Calculated properties

Zr2TiAg [P4/mmm] by PET-MAD-S 1.6 (machine-learned potential) (remark: doubtful: it relaxed to a cell whose proportions differ from the given one's by over 8%) → lowest zone-centre optic mode frequency (negative when imaginary) 112.7 cm^-1
trigonal LaSc$_{2}$NSe$_{2}$ [P$\bar{3}$m1, No. 164] by HISS → calculated E$_{g}$ 0.00 eV